First-principles data

At the rev-vdW-DF2 level, VAsI (space group P-6m2) shows a mean atomic volume of 26 Å³/atom.

At the DFT (PBEsol) level, InAlAsSb (space group Pmm2) (+0.5% biaxial strain in the (001) plane) shows a mean atomic volume of 29 Å³/atom.

At the rev-vdW-DF2 level, SnPbO2 (space group Cm) shows an effective mass of electrons of 0.33 mₑ.

According to PET-OMAD-S (machine-learned potential), ZrTi2NbSi8 (space group Amm2) has a Hill-averaged shear modulus G_H of 94.18 GPa and an isotropic Young's modulus in the Voigt–Reuss–Hill (VRH) scheme of 229.8 GPa.